Computed values

Ca<sub>2</sub>RhPt<sub>3</sub>Si<sub>4</sub> in P-4m2, neutral vacant platinum site (Va<sub>Pt</sub>) (4-fold site), cell size N<sub>atoms</sub> = 40 | HSE06 | N(E) within ~0.4 eV of E<sub>F</sub> 0.320 states/eV per atom
GdPt<sub>2</sub>Si<sub>2</sub> in P4/nmm, substitutional cobalt on the platinum site (Co<sub>Pt</sub>) (5-fold site), Co doping level: 12.5% | HISS (remark: doubtful: the cells may be in different spin or electronic states, so their differences needn't come from the stated change) | N(E) within ~0.4 eV of E<sub>F</sub> 0.302 states/eV per atom | spin polarization around the Fermi energy 3.94 % | cell spin magnetic moment 30.24 Bohr magnetons
Nb<sub>6</sub>CP<sub>2</sub> in C2/m, substitutional titanium on the niobium site (Ti<sub>Nb</sub>) (14-fold site), site fraction 1/18 | r2SCAN | N(E) within ~0.4 eV of E<sub>F</sub> 0.428 states/eV per atom
Sr<sub>6</sub>Ga<sub>5</sub>N in R-3c, substitutional indium on the gallium site (In<sub>Ga</sub>) (3-fold site), site fraction 1/10 | PBEsol | N(E) within ~0.4 eV of E<sub>F</sub> 0.423 states/eV per atom
MoNi<sub>9</sub>Ga<sub>2</sub> in P4/mmm | PBEsol | N(E) within ~0.4 eV of E<sub>F</sub> 0.725 states/eV per atom
Mn3Fe5 in R-3m, Cu substituting for Fe (site 3 of 3), 20% Cu | v2-sregTM (remark: doubtful) | N(E) within ~0.4 eV of E<sub>F</sub> 1.130 states/eV per atom | spin polarization around the Fermi energy -4.12 % | cell spin magnetic moment 6.934 Bohr magnetons | maximum atom-resolved spin moment 2.126 Bohr magnetons
HfNb<sub>2</sub>B<sub>4</sub> in Immm, substitutional gallium on the boron site (Ga<sub>B</sub>) (9-fold site), site fraction 1/20 | PBEsol | N(E) within ~0.4 eV of E<sub>F</sub> 0.185 states/eV per atom
cubic BaFeO3 in Pm-3m | HSE06 | N(E) within ~0.4 eV of E<sub>F</sub> 0.097 states/eV per atom | spin polarization around the Fermi energy 93.28 % | maximum atom-resolved spin moment 3.724 Bohr magnetons
Sr<sub>5</sub>Ge<sub>2</sub>Sb in Fmmm | HSE06 | N(E) within ~0.4 eV of E<sub>F</sub> 0.252 states/eV per atom
Y<sub>4</sub>IrSi<sub>7</sub> in Cmmm, short dopant–dopant distance | HSE03 | N(E) within ~0.4 eV of E<sub>F</sub> 0.368 states/eV per atom
cobalt distannide in I4/mcm, substitutional arsenic on the cobalt site (As<sub>Co</sub>), site fraction 1/8 | LDA | N(E) within ~0.4 eV of E<sub>F</sub> 0.594 states/eV per atom
Ca<sub>3</sub>InNSb<sub>2</sub> in Immm, substitutional germanium on the antimony site (Ge<sub>Sb</sub>), site fraction 1/10 | LDA | N(E) within ~0.4 eV of E<sub>F</sub> 0.288 states/eV per atom